Simulation summary

[OFR2] ScPdGa₄ (P2₁/m, monoclinic): mean density of states in a window of roughly ±0.4 eV centred on EF = 0.293 states/eV per atom
[PET-OMat-S (machine-learned potential)] RbSc5Te2Se6 (Cm): enthalpy of formation = -1.6 eV per atom